Computed values

| formula | symmetry | case | method | remark | result |
|---|---|---|---|---|---|
| Al4Sb3As | P-43m | I on As's site, an ordered alloy | HSE | a further charge may be stable | q_max (stable charge states) 2 e; lowest charge state that is stable 0.00 e |
| InAlP2 (space group P-4m2) in which Cd replaces 6.25% of the In atoms (6.8×10²⁰ cm⁻³) | - | ordered alloy, periodic array of neutral dopants, at the undoped r2SCAN lattice, no spin-orbit coupling | r²SCAN | not checked against measurements | EV − EF (undoped host with the same number of holes in jellium) 0.211 eV |
| interstitial H near the pseudomorphic Al0.5Ga0.5N/GaN(0001) interface | - | 2.4 Å into the Al0.5Ga0.5N from interface 1, the Ga face, (0001), of GaN against Al0.5Ga0.5N, bonded to 1 N at charge +1, bonded to 1 Al + 2 Ga at charge -1 | HISS | one site in one model; shallow levels aren't counted | stable defect charge at EF − EV = 0, with EV that of GaN 1 e; stable defect charge state at EF = EC of GaN -1 e |
| Ta5N6 | P63/mcm, no. 193 | Be substituting for Ta (Be_Ta), the lowest of the inequivalent sites | r²SCAN | - | q_Bader(Be) 1.74 e; Be magnetic moment 0 μB; trace of the relaxation volume tensor -3.7 Å^3; shortest Be-N interatomic distance 1.70 Å |
| dissociation of adsorbed SiH4 into SiH3* and H* on Si-terminated NiSi2(111) bearing 7.8 CO per nm² | - | 1.15 nm² cell | harmonic transition-state theory on r²SCAN+rVV10//rev-vdW-DF2 | the same calculation in rev-vdW-DF2 missed its lab check on clean surfaces' barriers; the layer has a lower arrangement that the search missed; counts from the reactant's rearranged layer; the top may be too high, as its layer is in a higher form than the reactant's; the layer is metastable; only an estimate, as no saddle converged | log10 of the reactive sticking coefficient at 300 °C, neglecting site blocking by the layer -6.3 |
| Si(001)–SiO2 interface | - | O atom (bonded to 2 Si at 1.61 to 1.62 Å with an angle of 132°; 4.5 Å from the defect's centre; 0.5 Å into the amorphous SiO2 from the interface) at In on Si's site with added H (charge 0; 3.2 Å into the Si from the interface) in a stack | HSE06 ΔSCF | atoms' shifts narrowly missed their lab check; one small model of the interface | O 1s core-level shift relative to the same atom in the defect-free structure 0.16 eV |
| m-zirconia | - | Be substituting for Zr (Be_Zr), charge -1, spin 1/2, about C1 symmetry, nucleus: Zr with 7 O at 2.05 to 2.21 Å, 2.2 Å from the atom with the most spin | DD-PBE0 on HSE06 geometries | this charge is never the stable one; the isotropic part is numerically unsure by about 3 MHz; the isotropic part lacks core polarization | a_iso(⁹¹Zr) 13.3 MHz |
| TiN(100) (clean surface) | - | C atom (in C4H13N2Si; bonded to 3 H and N; one of 4 alike) of the adsorbed product of the step SiH(NMe2)3 → SiH(NMe2)2* + NMe2*, coverage 0.86 per nm² | r²SCAN ΔSCF on r²SCAN+rVV10 geometries | not checked against measurements; the program warned about the relaxation's electronic state; the product may have lower forms; the hole is probably overscreened in this small cell; a charge-transfer final state, so the main line may lie higher | ΔBE(C 1s) vs. C bonded to 3 H and N in SiH(NMe2)3(g) (adsorbate-free surface work function added) -1.56 eV; final-state (screening) part of the C 1s shift (relative to C bonded to 3 H and N in gaseous SiH(NMe2)3, after adding the adsorbate-free surface's work function) -1.26 eV |
| reaction Ru(C6H6)(chd)* + O* → Ru(cyclo[CH2CHCHCHCHCH])(C6H6)* + OH* on Ru(0001) | - | chd: 1,3-cyclohexadiene | harmonic transition-state theory on r²SCAN+rVV10//rev-vdW-DF2 | the same calculation in rev-vdW-DF2 missed its lab check on barriers; an adsorbate's ring lies on the surface, and has nearly left its metal | common logarithm of the rate constant of the back reaction in s⁻¹ per site, at 300 °C and unit coverages -24.1 |
| pristine (110) facet of GaP | - | reaction As(CH3)3(g) → As(CH3)2* + CH3* (dissociative adsorption; As(CH3)2 goes to the P atom and CH3 to the Ga atom) at two bonded surface atoms (bare Ga and bare P), 1.25 nm² cell | r²SCAN+rVV10 | - | TS bond length of the new As-P bond 2.92 Å; TS bond length of the new C-Ga bond 2.09 Å; TS bond length of the scissile As-C bond 2.74 Å |
| a-InGaO (In:Ga = 1:2) | - | Ga atom (neighbours O at 1.84, 1.88, 1.95 and 1.97 Å; H at 1.80 Å; nearest metal Ga at 2.76 Å; 1.8 Å from the defect) at interstitial H (charge -1; as H on metal; nearest metals Ga at 1.8 Å, In at 2.0 Å, In at 2.1 Å, Ga at 3.0 Å and Ga at 3.6 Å) | r²SCAN ΔSCF | not checked against measurements; a learned potential made the glass; usually not the lowest form at this charge; without the cell's charged background, about 0.2 eV higher per unit of positive charge | ΔEB(Ga 2p) with respect to the pristine-film Ga average 0.03 eV |
| a-In–Ga–Zn–O with cation ratio In:Ga:Zn = 1:4:1 | - | O atom (bonded to 3 Ga at 1.88 to 2.00 Å), defect-free, quenched sample 4 | r²SCAN | such values missed their lab check; a learned potential made the glass; the sign means little, as η is near 1 | ¹⁷O quadrupolar coupling constant C_Q 3.17 MHz; ηQ 1 |